| Compound | Space group | System | Method | Remark | Result |
|---|---|---|---|---|---|
| ruthenium metal | P6_3/mmc, No. 194 | cleavage through a sheet of Be on Ru sites in the (0001) plane, 3.95 Be per nm² or 1 per 4 primitive cells of the plane, neutral cell, cut between atomic planes 2.13 Å apart | PBEsol on rescaled r2SCAN geometries | the same calculation in r2SCAN missed its lab check | change in relaxed cleavage energy per beryllium atom (energy of segregation from the crystal to the cleaved surface, negative means embrittlement) -0.84 eV; change in relaxed work of separation ΔW_sep/W_sep,0 relative to the pure crystal -8.7 % |
| gaseous Ta(NEt2)5 | - | from the crystal with space group P1, 3 formula units per primitive cell, hypothetical packing copied from the Nb analogue | rev-vdW-DF2 | - | electric dipole moment 0.09 D; ⟨Ta–N⟩ 2.045 Å |
| F_O defect in a-In-Ga-Zn-O with a cation ratio of In:Ga:Zn = 2:1:2 | - | at an O site originally bonded to Ga at 1.90 Å, Zn at 2.05 Å, Zn at 2.05 Å, Zn at 2.05 Å | r2SCAN meta-GGA | a learned potential made the glass; not checked against measurements; one site in one model | energy of reaction of ½F2 with the oxygen vacancy of charge 0 to give a filled site of charge +1 (Fermi level at the bottom of the conduction band, negative if energetically favourable) -5.47 eV; energy of reaction of ½F2 with the oxygen vacancy of charge +2 to give a filled site of charge +1 (Fermi level at the bottom of the conduction band, negative if energetically favourable) -4.26 eV |
| amorphous InGaZnO4 | - | Zn atom (bonded to 4 O; 2.56 Å from the defect) at an O vacancy holding two H (charge 0; as two H on metals; the missing O was bonded to 3 In and 1 Zn; nearest metals In at 1.8 Å, Zn at 2.0 Å, In at 2.2 Å, In at 2.6 Å and Ga at 3.5 Å) | LAK on r2SCAN geometries | such values missed their lab check; a learned potential made the glass; includes a lasting rearrangement of the glass | QCC C_Q for Zn-67 41.8 MHz |